Formula	Symmetry	Functional	Softest optical mode frequency at q = 0 (negative if unstable) [cm^-1]
Cs2AuI	P4/mmm, no. 123	DFT-HSE06	30.79